DFT results

Compound & Space group & Case & Method & Remark & Surface energy [J/m2] \\
\hline
trigonal Ti$_2$Ta$_3$Mo$_4$ & P$\bar{3}$m1 & (10$\bar{1}$0) slab & r2SCAN & - & 2.9 \\
HfZn8Si7Sb16 & I-4 & (114) surface & r2SCAN & - & 0.6 \\
monoclinic CoTaTe$_3$ & P2$_1$/m & (100) slab & r2SCAN & - & 0.0 \\
Ag2BeGeS4 & I-42m & (102) surface & r2SCAN & - & 0.4 \\
rhombohedral Ba$_2$Pb(AsO$_4$)$_2$ & R$\bar{3}$m & (10$\bar{1}$1) slab & r2SCAN & perhaps lowered by a distortion & 0.9 \\
cubic HfRuBi & F$\bar{4}$3m & (211) slab & r2SCAN & - & 1.2 \\
perovskite CaNbO$_3$ & - & (110) slab & PBEsol & - & 1.4 \\
orthorhombic Ti$_3$CuO & Cmcm & (001) slab & r2SCAN+rVV10 & - & 2.5 \\
hexagonal PrZnGe & P6$_3$/mmc & (11$\bar{2}$8) slab & r2SCAN & - & 1.2 \\
hexagonal Th$_5$RuSb$_3$ & P6$_3$/mcm & (0001) slab & r2SCAN+rVV10 & - & 1.4 \\
Co4CeB & P6/mmm & (0001) surface plane & r2SCAN & - & 2.0 \\
InRe4C14O14I3 & P-1 & (102) surface & r2SCAN+rVV10 & perhaps lowered by a distortion & 0.1 \\